{"compound": "monoclinic BiMnIn2S6", "space_group": "P2_1/m", "method": "r2SCAN+rVV10", "vibrational free energy (50 K) [meV/atom]": 34, "vibrational free energy (100 K) [meV/atom]": 30, "vibrational free energy (200 K) [meV/atom]": 10, "vibrational free energy (298 K) [meV/atom]": -19, "vibrational free energy (600 K) [meV/atom]": -152, "vibrational free energy (1000 K) [meV/atom]": -387}